Calculated properties

When CdZnS2 [No. 156] is calculated with HSE06@PBE, the theoretical VBM–CBM gap is 2.3 eV.